{"formula": "Ti11Ca12H2O33", "sg": "P1", "xc": "r2SCAN+U", "modulus of elasticity in shear [GPa]": 83, "Young's modulus of elasticity [GPa]": 210}
{"formula": "In3Cu3AgLuSi4S16", "sg": "P-4", "xc": "r2SCAN", "modulus of elasticity in shear [GPa]": 18, "Young's modulus of elasticity [GPa]": 47}
{"formula": "La4PoTe5", "sg": "Pmc2_1", "xc": "r2SCAN+rVV10", "modulus of elasticity in shear [GPa]": 26, "Young's modulus of elasticity [GPa]": 66}
{"formula": "pyrochlore yttrium dititanate", "xc": "PBEsol", "modulus of elasticity in shear [GPa]": 106, "Young's modulus of elasticity [GPa]": 271}
{"formula": "Cd3HgO4", "sg": "Pmn2_1", "xc": "r2SCAN", "modulus of elasticity in shear [GPa]": 12, "Young's modulus of elasticity [GPa]": 33}
{"formula": "K6Ba2SrTe6", "sg": "R-3", "xc": "r2SCAN+rVV10", "modulus of elasticity in shear [GPa]": 9, "Young's modulus of elasticity [GPa]": 25}
{"formula": "KBaPd6", "sg": "P-6m2", "xc": "r2SCAN", "modulus of elasticity in shear [GPa]": 28, "Young's modulus of elasticity [GPa]": 76}
{"formula": "Al3AgAsPS2", "sg": "Pmc2_1", "xc": "r2SCAN", "modulus of elasticity in shear [GPa]": 29, "Young's modulus of elasticity [GPa]": 77}